DFT results

Formula	Space group	System	Theory	Remark	Calculated band gap [eV]	lab value
cubic BaZrO3	Pm-3m	+2.4% uniaxial strain along [111], other dimensions held	PBE0@PBE	-	5.66	unstrained BaZrO3 (cubic perovskite, Pm-3m): band gap 5.3 eV
PtPdNi2Ge4	Pm	biaxially strained by +2% in the (001) plane, cell otherwise fixed	TPSS	-	0.00	-
zincblende cadmium(II) selenide	F-43m	-	PW91	-	0.45	band gap 1.7 eV (sphalerite, 300 K, direct)
ScInAl2N4	P-42m	lattice parameters set to ScGaAl2N4 values	DFT (PBE)	-	2.61	-
MnFePdNi5	Amm2	+3% (001) biaxial strain	DFT (PBE)	-	0.00	-
NaCuSe	P4/nmm	-	PW91	-	0.00	-
wurtzite indium(III) nitride	-	-0.75% (0001) biaxial strain	PBE0	-	1.42	unstrained InN (wurtzite, P63mc): band gap 0.69 eV (0 K)
NiAs-type ScTe	P63/mmc	-	DFT (PBE)	-	0.00	-
ScB2N3	C2/m	-	HSE06 hybrid DFT	doubtful: the cells may differ in a second way, such as a distortion that only some of them made, so their differences needn't come from the stated change	2.75	-
CsPbI2Br	Pmmm	P21/m before relaxation	r2SCAN meta-GGA	-	2.52	-
ordered Sn0.5Si0.5O2	C2	under uniaxial strain of -3% in the [001] direction	HSE06@PBE	-	4.66	-
B1 magnesium telluride	-	-	GW (G0W0@LDA)	-	1.20	MgTe (phase not stated): band gap 3.5 eV (approximate value)
MgB2I8	P-3m1	-	DFT-LDA	-	0.79	-
ordered Ge0.5Sn0.5Se2	-	nanosheet, +3.2% in-plane biaxial strain	DFT (PBEsol)	-	0.34	-
Tl4SnS4	P-43m	-	DFT (PBE)	-	1.30	Tl4SnS4 (monoclinic): band gap 2.0 eV
ordered Si0.5Ge0.5	P-6m2	-1.6% (0001) biaxial strain	GW (G0W0@PBE)	-	0.76	Si0.5Ge0.5 (alloy, amorphous): optical gap 1.45 eV (film, hydrogenated a-Si,Ge:H, about 50 at.% Ge, glow discharge, Tauc plot)
GST-124	-	nanosheet	rev-vdW-DF2	-	0.37	-
SrPbTi2O6	P4mm	under 7.5 GPa	optB88-vdW	-	1.65	Pb0.5Sr0.5TiO3 (alloy): optical gap 3.55 eV (film)
NaLiAl2Se4	C2221	-	optB88-vdW	-	2.54	-
ordered Ta2Se0.5Te0.5	-	nanosheet, uniaxially strained in-plane by +0.75%, normal to a shortest lattice vector	DFT (PBEsol)	-	0.00	-
TiInP2	P4/mmm	-	r2SCAN meta-GGA	-	0.00	-
magnesium selenate	Cmcm	biaxially strained by +3% in the (001) plane, cell otherwise fixed	HSE06@PBE	-	4.73	-
zincblende gallium(III) arsenide	-	-	HSE06 hybrid DFT	-	1.01	band gap 1.4 eV (cubic, 298 K)
Sr2SnTiO6	P4/mmm	-	HSE06 hybrid DFT	-	3.40	-